DFT results

an O vacancy with added F near the interface of amorphous Al2O3 on bixbyite In2O3(001), 0.0 Å into the amorphous Al2O3 from interface 2; DFT-HSE06 (remark: one site in one model; includes a wider rearrangement of the stack; a lower structure may be missing; not checked against measurements); binding energy (positive if bound) relative to interstitial F 5.2 Å into the amorphous Al2O3 (Fermi level at the VBM of bixbyite In2O3): 2.46 eV; binding energy (positive if bound) relative to interstitial F 5.2 Å into the amorphous Al2O3 (Fermi level at mid-gap of bixbyite In2O3): 2.46 eV; binding energy (positive if bound) relative to interstitial F 5.2 Å into the amorphous Al2O3 (Fermi level at the CBM of bixbyite In2O3): 2.46 eV